Simulation summary

Within transition-state theory on rev-vdW-DF2//r2SCAN+rVV10 (no better than guessing on published processes), the initial uptake of (cyclopentadienyl)tris(dimethylamido)hafnium after the inhibitor benzotriazole (100 Pa; a layer with a one-molecule gap in each cell wherever it stays) on pair of bare W(110) and, as its reference, amorphous SiO₂ with 4.1 OH/nm² (precursor at 10 Pa) (remark: this method missed its lab check on sticking probabilities; first steps on ideal surfaces, not a film's selectivity; one patch of a glass that a learned potential made; the slab has a lower form; this approach missed its lab check on selectivity; uptake on SiO2 is rough; uptake on W(110) may be too high) is found to have a log10 of the uptake rate on W(110) over that on SiO2 (150 °C) of 0.8, a log10 of the uptake rate on W(110) over that on SiO2 (250 °C) of 1.8 and a log10 of the uptake rate on W(110) over that on SiO2 (350 °C) of 1.3.